Calculated properties

| Compound | Symmetry | Theory | Magnetic moment per atom [μB/atom] |
|---|---|---|---|
| K2SeS2 | No. 4 | r2SCAN | 0.0 |